Computed values

We ran MACE-MPA-0+D3(BJ) (machine-learned potential) on BaTiO2S in Pmm2 (-2.4% biaxial strain in the (010) plane, other dimensions held) and found that its lowest optical phonon at the zone centre (negative if imaginary) is -59.23 cm⁻¹.

When a sheet of HfNBr (+2% biaxial strain in its plane) is calculated with DFT-PBEsol, the ionization energy is 6.22 eV.

We ran r2SCAN+rVV10 on MoSSe in P63mc and found that its calculated smallest direct gap is 1.706 eV.

When MgZnO2 in P3m1 (+1.6% biaxial strain in the (0001) plane) is calculated with RPBE, the energy relative to the unstrained cell is 3.584 meV/atom and the mean in-plane stress, positive in tension is 2.549 GPa.

We ran MACE-MPA-0 (machine-learned potential) on HfZrO4 in P-4m2 (-0.5% biaxial strain in the (001) plane) (remark: without LO-TO splitting) and found that its highest zone-center phonon is 640 cm⁻¹.

We ran DFT-r2SCAN on IrPtCo2Cu2 in P3m1 (+1.5% uniaxial strain along [0001]) and found that its density of states within about 0.4 eV of the Fermi level is 0.746 states/eV per atom, its spin polarisation near the Fermi level is -51.47 % and its largest spin moment on one atom is 2.046 μB.

We ran RPBE on orthorhombic CoLuRh in Imma and found that its density of states within about 0.2 eV of the Fermi level is 1.085 states/eV per atom, its spin polarisation near the Fermi level is -20.39 % and its largest spin moment on one atom is 0.880 μB.

We ran DFT-PBEsol on orthorhombic N2OSi2 in Cmc21 (at a pressure of 16 GPa) and found that its lowest optical phonon at the zone centre (negative if imaginary) is 211.7 cm⁻¹.

We ran DFT (LDA) on tetragonal AlFeLa2O6 in P4/mmm (remark: doubtful) and found that its largest spin moment on one atom is 2.316 μB.

We ran DFT-PBE on an ultrathin sheet of PtTe4W and found that its density of states within about 0.2 eV of the Fermi level is 0.778 states/eV per atom.

When Co6PdNi in Pm (-4.5% biaxial strain in the (001) plane, other dimensions held) is calculated with PET-OMat-S (machine-learned potential), the energy relative to the unstrained cell is 59.53 meV/atom and the mean in-plane stress, positive in tension is -20.90 GPa.

We ran DFT-PBE on monoclinic N6NbTa5 in Cm and found that its formation energy is -1.18 eV per atom.

When hexagonal BaCl6Sr2 in P-6 ((0001)-plane biaxial strain: -1.5%) is calculated with DFT-r2SCAN, the strain normal to the (0001) plane is 1.483 %.

We ran DFT-PBE on monoclinic Al3As2GaP2 in Pm and found that its static dielectric constant is 11.8.

When cubic MnN in Fm-3m is calculated with DFT-PBE (remark: not the ground state), the volume is 8.7 Å³ per atom.

When a sheet of ZnSnBr6 is calculated with RPBE+D3 (remark: doubtful: the differences between the cells may be largely numerical noise or rounding), the hole mass (harmonic mean over directions) is 1.699 m_e.